Calculated properties

compound; space group; system; functional; remark; result
clean (-111)-oriented monoclinic HfO2 surface; -; "Cl atom (in Cl3Hf; bonded to Hf, and to Hf of the surface; one of 2 alike) of the adsorbed product of the step HfCl4 → HfCl3* + Cl*, at a coverage of 0.76/nm²"; HSE06 ΔSCF on r2SCAN+rVV10 geometries; "not checked against measurements; the product may have lower forms"; Cl 2p3/2 CLS vs. Hf-bonded Cl in gas-phase HfCl4 -2.17 eV
clean Si(001)-2×1, strained by +1.5% in its plane; -; reaction PH3(g) → PH2* + H* (dissociative adsorption) at the two atoms of one dimer (bare Si and bare Si), 2.44 nm² cell; r2SCAN+rVV10; -; "d(P–Si) at the TS (bond formed) 2.28 Å; d(H–Si) at the TS (bond formed) 2.05 Å; R(P-H) in the transition-state geometry, bond broken 1.57 Å; lower bound on the imaginary mode frequency at the first-order saddle point 917 cm-1"
substitutional N on the O site in amorphous In-Zn-O (In:Zn = 2:1); -; site: O, original bond lengths: O–Zn 1.96 and 2.04 Å, O–In 2.13 and 2.20 Å; DD-PBE0; "a learned potential made the glass; not checked against measurements, and a related check on crystals missed; a single hole may be bound too weakly; one site in one model"; "E_CBM - E(+1/0) 0.82 eV; E_CBM - E(0/-1) 0.98 eV; E(+1/0) - E_VBM 1.80 eV; E(0/-1) - E_VBM 1.64 eV"
interstitial N in a stack of monoclinic HfO2(010) between Mo(110) electrodes with 5.6 more O per nm²; -; 1.2 angstrom from the electrode's outer atomic plane at interface no. 1, 9.4×10¹³ per square centimetre; HSE06 hybrid DFT; "one site in one model; includes another atom's leaving its site"; "defect-induced gain in Bader electrons of the electrode -1.33; charge state of the N atom by Bader charge partitioning -1.50 e"
Al2O3 glass; -; one Kr atom, bottleneck of one cell, ring atoms: 6 Al and 6 O, center to nearest atom of unperturbed glass: 1.17 Å, shortest contact: 2.39 Å for Kr–Al; r2SCAN on r2SCAN+rVV10 geometries; "not checked against measurements; a learned potential made the glass; bonds of the glass change; a lower path may be missing"; "permeation activation energy E_P (maximum along the most favorable pathway through the glass, measured from the free gas) 7.65 eV; E_a for diffusion (highest transition state on the easiest route through the glass vs. the most stable site) 6.07 eV"
bond scission in Si3H8* to give SiH3SiH2* and SiH3* on the NiSi(111) slab terminated by Ni and Si and precovered with silicon at 2.6 atoms/nm²; -; slab area 1.16 × 10⁻¹⁴ cm² per cell; harmonic transition-state theory on RPBE//rev-vdW-DF2; DFT didn't follow the whole path; "log₁₀(k_−1/s⁻¹), reverse step, per site with θ = 1 for each reacting adsorbate, T = 300 °C -6.6; log10 of the reactive uptake coefficient per gas-surface collision at T = 300 °C -17.7"
H diffusing along the Σ7 (321) grain boundary with symmetric tilt about [-111] in face-centred cubic Rh; -; -; DFT (PBEsol); the same calculation in r2SCAN missed its lab check; "E_m of interstitial H along [-111] 0.18 eV; E_m of interstitial H along [1-45] 0.30 eV"
amorphous Ga-Zn mixed oxide with a molar Ga-to-Zn ratio of 1:5; -; "Zn atom (neighbours O at 1.93, 1.97 and 2.03 Å; nearest metal Zn at 2.80 Å; 1.5 Å from the defect) with the most spin in its sphere at an O vacancy (charge +1; the missing O was bonded to 4 Zn; nearest metals Zn at 1.5 Å, Zn at 2.0 Å, Zn at 2.0 Å, Zn at 2.9 Å and Zn at 3.5 Å)"; HSE06 on r2SCAN geometries; "a learned potential made the glass; this form is never the stable one in HSE06"; "atomic s spin population ρ_s in the PAW sphere 0.036 electrons; p component of the local spin magnetization in the PAW sphere 0.046 electrons; on-site d spin population (PAW sphere) 0.012 electrons"
corundum-type gallium oxide; -; arsenic incorporated on the gallium sublattice, charge +2, defect conc. 1E20 cm-3, w/o free-carrier scattering; PBEsol (partly with r2SCAN force constants) + T-matrix and Boltzmann transport; the same calculation in r2SCAN missed its lab check on dopants that give free carriers; "average defect scattering rate of 1.5 THz phonons from mass contrast alone 0.0017 ns⁻¹; average defect scattering rate of 2 THz phonons from mass contrast alone 0.0060 ns⁻¹; average defect scattering rate of 3 THz phonons from mass contrast alone 0.052 ns⁻¹; average defect scattering rate of 4 THz phonons from mass contrast alone 0.41 ns⁻¹; average defect scattering rate of 6 THz phonons from mass contrast alone 0.54 ns⁻¹; average defect scattering rate of 8 THz phonons from mass contrast alone 0.64 ns⁻¹"
NF3 on clean Co(0001); -; molecularly adsorbed at 1.19 per nm²; r2SCAN+rVV10; "this method missed its lab check; at best metastable, as a reacted form is lower in r2SCAN+rVV10"; E_ad (negative values indicate attraction to the surface) -0.41 eV
hydroxylated α-cristobalite SiO2(101) (single silanols, 4.9 OH/nm²); -; "surface O atom (bonded to Si, and to W of the adsorbate; 0.4 Å below the adsorbate-free surface's top heavy atom) beside the adsorbed product of the step O-W(NtBu)2(NMe2)* + H2O → O-W(NtBu)2(OH)* + HNMe2 (earlier: W(NtBu)2(NMe2)2 binds at O-H and loses NMe2 as HNMe2), at a coverage of 0.61/nm²"; r2SCAN ΔSCF on r2SCAN+rVV10 geometries; "its lab check passed, but had no case like this; the product may have lower forms"; "O 1s XPS peak position on a binding-energy scale zeroed at the adsorbate-free surface's vacuum level and calibrated with one measured line 537.12 eV; O 1s core-level shift with respect to the substrate line -0.86 eV; initial-state O 1s chemical shift referenced to the substrate signal -0.04 eV; screening component of the substrate-referenced oxygen 1s binding-energy shift -0.82 eV"
the reaction SiH(CH3)3* → SiH(CH3)2* + CH3* on Mo(110); -; -; harmonic transition-state theory on r2SCAN+rVV10//rev-vdW-DF2; "the same calculation in rev-vdW-DF2 missed its lab check on barriers; it probably has a faster way to split"; "200 °C forward rate constant, log10(k/s⁻¹) 5.2; 300 °C forward rate constant, log10(k/s⁻¹) 6.2; 400 °C forward rate constant, log10(k/s⁻¹) 6.9; log₁₀(k_−1/s⁻¹), reverse step, per site with θ = 1 for each reacting adsorbate, T = 300 °C -9.4; log10 of the reactive uptake coefficient per gas-surface collision at T = 300 °C -4.8"
gas-phase dissociation n-C6H14 → nPr + nPr; -; parent molecule: hexane; ωB97M-V//ωB97X-D3(BJ); not checked against measurements; bond dissociation energy (BDE) at 0 K 3.73 eV
cleavage of the GaH2–NH2 bond in gas-phase GaH2(NH2); -; -; r2SCAN-D4//ωB97X-D3(BJ); not checked against measurements; bond dissociation energy (BDE) at 0 K 3.80 eV
RuAl; Pm-3m; step along [1-10] on the (110) surface, unreconstructed, one layer high, from the vicinal (3 3 -1) surface with terraces 8.9 Å wide, lowest-energy edge termination in PBEsol at midway chemical potentials, whose least coordinated atom is Al with 7 neighbours, with 0.5 more Al atoms per period than the crystal and its terraces would have; r2SCAN+rVV10 on rescaled PBEsol geometries; such dipoles came out smaller than the few measured ones; electric dipole moment of one repeat length of step (positive for work function change ΔΦ < 0) 0.081 D
amorphous SiOCN with 11 at.% H (Si40O40N18C10H14 model); -; reaction Si-N + H2O → Si-OH + H-N of one molecule with one Si-N bond, one 1.68 Å Si-N bond singled out for a low TS, attacked Si center bearing 3 O and 1 N, outgoing N attached to 1 H and 2 Si with its other bonds 118° and 125° from the one that breaks; r2SCAN+rVV10; "this method missed its lab check on reaction energies; the glass is a bond-switching model; the attacked bond doesn't fully break"; "ΔG of reaction at 25 °C, 1 bar per gas -0.46 eV; ΔG of reaction at 400 °C, 1 bar per gas 0.18 eV; ΔG of reaction at 900 °C, 1 bar per gas 1.01 eV"
pair of neutral Cd and Cs atoms in vacuum; -; energies in the center-of-mass system, classical scattering by the repulsive branch of the lowest state identified; scalar-relativistic Hartree-Fock; not checked against measurements; "σ_MT(E = 100 eV) 5.81 Å²; σ_MT(E = 300 eV) 3.69 Å²; σ_MT(E = 1000 eV) 2.11 Å²; σ_MT(E = 3000 eV) 1.13 Å²"
O at the coincidence boundary between Cu (111) and Ru (0001); -; one solute per 0.72 nm² of interface, lattice-matched at 13:12 surface cells with a 16.1° twist, mismatch strain of -2.7% and -2.7% taken up by Ru; RPBE; "the same calculation in r2SCAN missed its lab check; an idealized interface, with no sites tried inside the Ru; the conductor would break within itself first"; Rice-Wang ΔW_sep per solute, solute retained on the cleaved Ru surface (< 0 embrittling) -2.14 eV
CF3COOH adsorbate on a bare β-Mo2N(001) slab; -; molecularly adsorbed at 0.69 per nm²; r2SCAN+rVV10; the surface is metastable, as it has a lower form; "adsorption-induced deformation energy of the surface 0.30 eV; adsorbate contribution to the deformation energy 3.35 eV; adsorbate-surface interaction energy E_int at the adsorbed geometry -6.17 eV; change in nonlocal dispersion energy on adsorption -0.45 eV"
bare Si(100), with buckled dimers (p(2×2)) versus amorphous HfO2 with 6.7 OH per nm²; -; initial uptake of SnCl4 with no inhibitor, precursor at 10 Pa; transition-state theory on optB88-vdW//r2SCAN+rVV10 (no better than guessing on published processes); "r2SCAN+rVV10 missed its lab check on sticking probabilities; first steps on ideal surfaces, not a film's selectivity; one patch of a glass that a learned potential made; this approach missed its lab check on selectivity; uptake on HfO2 may be too high; uptake on bare Si may be too high"; "log10 of the uptake-rate selectivity for bare Si over HfO2 at 250 °C 0.0; log10 of the uptake-rate selectivity for bare Si over HfO2 at 400 °C 0.3; log10 of the uptake-rate selectivity for bare Si over HfO2 at 550 °C 0.8"
pair of neutral In and Sn atoms in vacuum; -; lowest-energy state found, μ > 0 for Sn(δ+) polarity; scalar-relativistic r2SCAN; -; dipole moment at a separation of 2.4 Å -0.59 D
substitutional nitrogen impurity (N_O) in low-density (4.75 g cm⁻³) amorphous InGaZnO4; -; where the removed O had bonds to Ga (1.88 Å), Zn (2.01 Å) and In (2.26 and 2.45 Å); DD-PBE0; "a learned potential made the glass; not checked against measurements, and a related check on crystals missed; one site in one model"; "reaction energy for filling the oxygen vacancy with ½N2 (charge state 0 → -1, Fermi level at the CBM, negative if favorable) -1.27 eV; reaction energy for filling the oxygen vacancy with ½N2 (charge state +2 → -1, Fermi level at the CBM, negative if favorable) -2.67 eV"
diamond-cubic germanium; Fd-3m, no. 227; substitutional tantalum atom, global-minimum configuration found for each charge state; r2SCAN meta-GGA; -; "V_rel (q = 0) 9.4 Å^3; biaxial strain coefficient of the defect formation energy ((001) plane, tensile positive), lowest value over all orientations, charge state 0 -66 meV/%; maximum dE_f/dε over defect orientations for biaxial tensile strain in the (001) plane, charge state 0 -31 meV/%; strain derivative of the defect formation energy for uniaxial stress along [110] (tensile strain positive), charge state 0, minimum over defect orientations -32 meV/%; strain derivative of the defect formation energy for uniaxial stress along [110] (tensile strain positive), charge state 0, maximum over defect orientations -15 meV/%"
Ti2AlC; P6_3/mmc, no. 194; interstitial hydrogen atom, alternative low-energy position, H with 3 Ti, 3 Al and 1 C neighbors, 2.07 Å from the closest Ti site of the perfect crystal; r2SCAN+rVV10 on rescaled r2SCAN geometries; not checked against measurements; ZPE-uncorrected site energy measured from the r2SCAN-preferred hydrogen site (coordination of 1 Al and 3 Ti) 0.17 eV